Compound & Space group & Theory & Calculated Eg [eV] \\
\hline
RuTaO4 & C2/m & r2SCAN meta-GGA & 0.00 \\